Task: estimate the r²SCAN result for an ordered substitutional alloy with Ge occupying 1/16 of the Si sites in Si [#227] (cell formula Si15Ge, SG F-43m, charge 0, tensile axis [111], other σ_ij = 0).
Answer: E_strain at tensile strain ε = 15% 220.2 meV atom⁻¹, E_strain at tensile strain ε = 17.5% 283.5 meV atom⁻¹, E_strain at tensile strain ε = 20% 347.5 meV atom⁻¹ and E_strain at tensile strain ε = 22.5% 410.0 meV atom⁻¹

Q: What does r²SCAN give for an ordered alloy with Y on 1 of 6 Al sites in AlN [P63mc] (wurtzite structure, neutral Al5YN6 cell of symmetry P31m, in shear on (10-10) along [-12-10], other stresses relaxed)?
A: The deformation energy (21% strain in shear) is 130.3 meV atom⁻¹, the deformation energy (24.5% strain in shear) is 168.9 meV atom⁻¹, the deformation energy (28% strain in shear) is 208.6 meV atom⁻¹ and the deformation energy (31.5% strain in shear) is 247.8 meV atom⁻¹.

Task: estimate the r²SCAN result for SiO2 [P3121] (α-quartz structure, in tension along [10-1-1], other stresses relaxed) (remark: the indices depend on the axes' setting, which may be turned 180° about c from the usual one; past the peak, where the crystal may have given way).
Answer: E_strain at tensile strain ε = 5% 11.7 meV atom⁻¹

Task: estimate the r²SCAN result for cubic CoSi2 [#225] (C1 (fluorite) structure, fully relaxed tensile deformation in the [100] direction) (remark: run without spin, though a magnetic state lies lower at the highest stress; past the first instability in r2SCAN).
Answer: E_strain at tensile strain ε = 15% 90.7 meV atom⁻¹, E_strain at tensile strain ε = 17.5% 119.3 meV atom⁻¹, E_strain at tensile strain ε = 20% 151.2 meV atom⁻¹, E_strain at tensile strain ε = 22.5% 187.3 meV atom⁻¹, E_strain at tensile strain ε = 25% 227.9 meV atom⁻¹ and E_strain at tensile strain ε = 27.5% 272.7 meV atom⁻¹

Q: What does r²SCAN give for an ordered substitutional alloy with Al occupying 1/4 of the Ga sites in GaN [#186] (wurtzite phase, neutral Ga3AlN4 cell with P3m1 symmetry, Al ordered in complete (0001) layers, under uniaxial tensile stress along [0001])?
A: The E_strain at tensile strain ε = 1% is 1.2 meV atom⁻¹, the E_strain at tensile strain ε = 2.5% is 7.8 meV atom⁻¹, the E_strain at tensile strain ε = 5% is 30.9 meV atom⁻¹, the E_strain at tensile strain ε = 7.5% is 68.1 meV atom⁻¹, the E_strain at tensile strain ε = 10% is 117.1 meV atom⁻¹ and the E_strain at tensile strain ε = 12.5% is 174.6 meV atom⁻¹.